Q: What does r²SCAN+rVV10 give for Al₂InGaN₂As₂ (Cmm2) (remark: doubtful: it includes the strain energy of another functional's geometry)?
A: The In₃GaN₂As₂–Al₃GaN₂As₂ mixing energy (Cmm2 endmembers as reference) is 23.95 meV per atom.

Task: estimate the RPBE result for AlIn₂GaN₂As₂ (P2) (remark: doubtful: it includes the strain energy of another functional's geometry).
Answer: In₃GaN₂As₂–Al₃GaN₂As₂ mixing energy (Cmm2 endmembers as reference) 5.305 meV per atom